formula, symmetry, system, method, remark, result
ZnInGaO4 (IGZO), #160, "calcium-on-gallium substitution, ordered host, defect in charge state -1", HSE06 (partly with r²SCAN force constants) + T-matrix, "not checked against measurements; the defect's scattering is probably a little low; a weak resonance can come from the cell's size; the real, disordered material conducts heat much less well", resonant phonon-scattering frequency 2.5 THz
alpha-quartz silicon dioxide, -, "interstitial gold (Au_{i}) diffusion, path: the lowest for long-range travel along one line, charge +1", r2SCAN meta-GGA, a rival form or path lies close; not checked against measurements, lowest principal value of the saddle's elastic dipole less the ground state's orientation average (positive if it expands the crystal) -2.8 eV; middle principal value of the saddle's elastic dipole less the ground state's orientation average (positive if it expands the crystal) 1.1 eV; highest principal value of the saddle's elastic dipole less the ground state's orientation average (positive if it expands the crystal) 5.4 eV